First-principles data

Formula; Space group; Method; Computed VBM–CBM gap [eV]
sodium orthosilicate; P-1; evGW0; 7.16
BaMg4SnSb2; R-3m; hybrid DFT (HSE06); 0.69
BrF2; P1; r2SCAN+rVV10; 2.81
Cs2FeSbSe4; P-1; r2SCAN+rVV10; 1.28
Sc2Co2In; P4/mbm; DFT (r2SCAN); 0.00
bismuth orthoborate; R-3c; r2SCAN+rVV10; 2.98
Y2BeB2O7; P-42_1m; hybrid DFT (HSE06); 7.10
K2(HF)4F2·H2O; C2; r2SCAN+rVV10; 6.62